{"compound": "orthorhombic Y-124 (Ba2YCu4O8)", "space_group": "Cmmm", "system": "lithium at the copper position (LiCu) (site 1 of 2), doped with 12.5% lithium", "method": "r²SCAN+SOC", "density of states within about 0.4 eV of the Fermi energy [states/eV per atom]": 0.266}
{"compound": "NiAl2", "space_group": "Immm", "system": "(100) surface, 6.2 Å film", "method": "vdW-DF-cx", "work function [eV]": 4.37}
{"compound": "Rb2Ag4S3", "space_group": "C2/m", "system": "Pb substituting for Ag (8-fold site), 6.25% Pb", "method": "HSE06", "computed largest gap near EF [eV]": 1.069, "computed gap between the highest occupied and lowest unoccupied levels [eV]": 0.000}
{"compound": "Pd5Ni2", "space_group": "I4/mmm", "system": "Al substituting for Ni, 1 in 10", "method": "r2SCAN", "density of states within about 0.4 eV of the Fermi energy [states/eV per atom]": 1.186, "spin polarisation in the vicinity of the Fermi level [%]": -38.75, "total magnetization of the cell [μB]": 13.3, "largest single-site spin moment (m_max) [μB]": 0.837}
{"compound": "tetragonal Mg2LaSi2", "space_group": "P4/mmm", "system": "neutral native silicon interstitial (Si_i), simulation box of 40 atoms", "method": "optB88-vdW", "density of states within about 0.4 eV of the Fermi energy [states/eV per atom]": 0.309}
{"compound": "ZrNiCuSi2", "space_group": "I-4m2", "system": "Y substituting for Zr, 1 in 5", "method": "HSEsol", "density of states within about 0.4 eV of the Fermi energy [states/eV per atom]": 0.230}
{"compound": "Nb2CSSe", "system": "neutral S vacancy in a sheet, 35-atom cell", "method": "r²SCAN+rVV10+SOC", "density of states within about 0.4 eV of the Fermi energy [states/eV per atom]": 0.290}
{"compound": "monoclinic germanium (Ge)", "space_group": "C2/m", "method": "PBEsol", "remark": "doubtful: the cells may differ in a second way, such as a distortion that only some of them made, so their differences needn't come from the stated change", "cell length a [Å]": 3.781, "b [Å]": 3.766}